Computed values

Task: estimate the LC-ωPBE-D3(BJ)/SMD//B3LYP-D4 with no outer waters result for the aqueous conversion of [YF4(H2O)3]⁻ (distorted capped trigonal prismatic, singlet) to [YF4(H2O)]⁻ (trigonal bipyramidal, singlet) (balanced with H2O(l)) (remark: not checked against measurements).
Answer: standard Gibbs energy change at 25 °C -18.3 kJ/mol